## Pd₃Ag₂Au₃ in I4̄m2, spin-orbit: if heavy
the Boltzmann equation for a metal (on r2SCAN's electron-phonon coupling, with PBEsol's spin-orbit correction) results
phonon-limited resistivity at 300 K in r2SCAN, with any correction for spin-orbit coupling: 3.45 μΩ cm
phonon-limited resistivity at 300 K along the best direction in r2SCAN, with any correction for spin-orbit coupling: 3.05 μΩ cm
ratio of the highest to the lowest resistivity by direction in r2SCAN, with any correction for spin-orbit coupling: 1.53
mean free path of electrons at 300 K in r2SCAN, with any correction for spin-orbit coupling: 53.0 nm
Drude lifetime of the electrons at 300 K: 60.1 fs
resistivity at 300 K of a square wire 8 nm wide in r2SCAN, with any correction for spin-orbit coupling: 27.2 μΩ cm

## Zr₅CoSb₃ in P6₃/mcm, (101̄0)-oriented surface, non-spin-polarized
GGA-PBEsol results
surface energy: 1.22 J/m2

## Cs₃AlBi₂ in Immm, (010)-oriented surface
r2SCAN+rVV10 results
surface energy: 0.18 J/m2

## HF in Cmc21
HSE results
computed band gap: 10.49 eV

## Sc₅Ta₂B₁₂ in Immm, (001)-oriented surface
r²SCAN results
work function: 3.14 eV

## Sc₄Rh₃Ir in P4/mmm, (113)-oriented surface
r²SCAN results
work function: 3.69 eV

## ScTaCN in R3m
r²SCAN results
formation energy: -1.32 eV/atom

## LuCdF₅ in C2/c
PBE0 results
formation energy: -3.38 eV/atom

## Cu₂SeS₃ in P2₁
r2SCAN+rVV10 results
density: 5.02 g/cm³
energy above competing phases: 22 meV/atom
cohesive energy: 3.55 eV/atom
states at Fermi level: 0.51 per eV per atom

## KNb₂O₄F₂ in P3₂21
r²SCAN results
root-mean-square Fermi velocity: 4.56 10⁵ m/s
plasma frequency along a: 3.19 eV
plasma frequency along b: 3.19 eV
plasma frequency along c: 3.12 eV

## LuZnAlC2 in P3m1, temperature: 300
r²SCAN results
lattice thermal conductivity along c at 300 K by the Boltzmann equation in r2SCAN: 13.50 W/(m K)

## BeSiAs₂ in P4̄2c
r²SCAN results
density: 4.10 g/cm³
energy above competing phases: -82 meV/atom
cohesive energy: 3.84 eV/atom

## ZrTiRu₄Sn₂ in P4/mmm
r2SCAN+rVV10 results
density: 10.24 g/cm³
energy above competing phases: 7 meV/atom
cohesive energy: 6.24 eV/atom

## Ti₂CO in R3̄m
r²SCAN results
resistivity at 300 K of a square wire 8 nm wide in r2SCAN: 19.2 μΩ cm

## HfWNi₂B₂ in Pmn2₁
r²SCAN results
computed band gap: 0.00 eV

## tetrahedral LiFeO₂
r2SCAN+U, with HSE06's ε∞ results
highest vibration at Γ, with the longitudinal shift: 757 cm⁻¹

## ZrSnO4 in Cmmm
GGA-PBEsol results
shear modulus: 91 GPa
Young's modulus: 237 GPa

## MgAl(BO₃)(CO₃) in R3
r2SCAN+rVV10 results
density: 3.28 g/cm³
energy above competing phases: 32 meV/atom
cohesive energy: 6.27 eV/atom

## rock salt YTe in Fm3̄m
LDA results
computed band gap: 0.00 eV
lab value: band gap 0 eV (a metal, no gap)

## Cd2SiAs4 in I-4
r²SCAN results
magnetic moment: 0.00 μB/atom

## MoFeGe in F4̄3m
r2SCAN+rVV10 results
shear modulus: 108 GPa
Young's modulus: 280 GPa

## Cu₂Ti₃Nb₂O₁₂ in C2
HSE results
electronic permittivity: 4.51
lowest optical vibration at Γ: 14 cm⁻¹
highest vibration at Γ, with the longitudinal shift: 1008 cm⁻¹

## Ca₂Cu₃Zn₈Al₆ in R3̄m
r2SCAN, from the elastic constants results
longitudinal sound speed of a polycrystal: 5.65 km/s
shear sound speed of a polycrystal: 3.37 km/s
Debye temperature from the elastic constants: 442 K

## PdPt₂Te₃ in P6₃/mmc, (202̄3)-oriented surface
r2SCAN+rVV10 results
remark: perhaps lowered by a distortion
surface energy: 0.65 J/m2